First-principles data

According to DD-PBE0, interstitial H in amorphous In-Ga-Zn-O with an In:Ga:Zn atomic ratio of 3:2:1 (174-atom supercell, sample 3, E$_{F}$ at the CBM, referenced to ½H$_{2}$) (remark: a learned potential made the glass; not checked against measurements) has a min. E$_{f}$ over sites (charge state +1) of -0.89 eV and a ΔE$_{f}$(q = -1) at the lowest-energy site, with q = -1 limited to the hydride of 0.65 eV.